First-principles data

Crystal, Space group, System, Theory, Remark, Result
Ag3InGa2Se6, I-4, at 300 K, r2SCAN+rVV10, -, lattice thermal conductivity along the a axis within a single 100 nm grain 0.47 W/m·K; lattice thermal conductivity along the b axis within a single 100 nm grain 0.47 W/m·K; intragranular κ_lat along the c axis (grain size 100 nm) 0.40 W/m·K
Ca2TaMoO6, C2/m, -, r2SCAN+U, without LO-TO splitting, highest optical phonon frequency at Γ 823 1/cm
Bi8Se9, "R-3m, #166", evaluated at temperature T = 300 K, r2SCAN+rVV10, -, 100 × F_cubic/F_harmonic at classical thermal displacements 20; 4ph percentage of the scattering rate of heat-carrying modes 10; coherences' conductivity κC as a percentage of total lattice thermal conductivity 16
Y4C7, "P21/c, #14", free carriers (electrons), HSE06 + SOC, -, Seebeck coefficient S at T = 600 K and doping concentration 1e+18 cm⁻³ -211 μV/K; Seebeck coefficient S at T = 600 K and doping concentration 1e+19 cm⁻³ -270 μV/K; Seebeck coefficient S at T = 600 K and doping concentration 1e+20 cm⁻³ -111 μV/K
LaAlO3, "I4/mcm, #140", free carriers (electrons), HSE06 + SOC, -, Seebeck coefficient S at T = 600 K and doping concentration 1e+18 cm⁻³ -489 μV/K; Seebeck coefficient S at T = 600 K and doping concentration 1e+19 cm⁻³ -294 μV/K; Seebeck coefficient S at T = 600 K and doping concentration 1e+20 cm⁻³ -122 μV/K
Ba2Pd(PO4)2, C2/m, -, DFT-r2SCAN, -, root mean square displacement (RMSD) of Ba along the crystallographic a axis at 298 K 0.088 angstrom; rms displacement of Ba along the b axis at 298 K 0.096 angstrom; square root of the c-axis mean-square displacement (MSD) of Ba at 298 K 0.092 angstrom; root mean square displacement (RMSD) of Pd along the crystallographic a axis at 298 K 0.083 angstrom; rms displacement of Pd along the b axis at 298 K 0.068 angstrom; square root of the c-axis mean-square displacement (MSD) of Pd at 298 K 0.092 angstrom
GdCuO2, R-3m, at 600 K, DFT-r2SCAN, -, ω at 50% κph accumulation 45 1/cm; ω at 90% κph accumulation 122 1/cm
Sr3CaTe4, "Cmmm, #65", -, r2SCAN + SOC, -, ratio of electrical conductivity to relaxation time at 900 K without doping 0.00012 ×10¹⁸ per Ω m s